Computed values

When Ni$_2$Cu$_3$ [R$\bar{3}$m, #166] ([0001] axis strained uniaxially by +1%) is calculated with GGA-PBEsol, the lattice constant a is 2.475 Å, the lattice constant c is 30.85 Å, the density is 9.374 g/cm³, the mean distance to the nearest neighbour is 2.475 Å, the shortest distance from Cu to its first shell of neighbours is 2.475 Å and the longest distance from Cu to its first shell of neighbours is 2.538 Å.